Computed values

compound & system & method & remark & Mo 3d5/2 core-electron binding energy (CEBE) from EF on a scale anchored to one measured line [eV] & Mo 3d5/2 binding energy shift relative to the substrate peak [eV] \\
\hline
bare (110)-oriented molybdenum surface & surface Mo atom (bonded to 10 Mo, and to Cl and Ti of the adsorbate; level with the adsorbate-free surface's top heavy atom; one of 4 alike) beside reacted TiCl4 (split into Cl2Ti (on Mo) and 2 × Cl (on Mo)), surface concentration Γ = 0.89 nm⁻² & RPBE ΔSCF on r²SCAN+rVV10 geometries & its lab check passed, but had no case like this; other products may be lower & 227.65 & -0.25 \\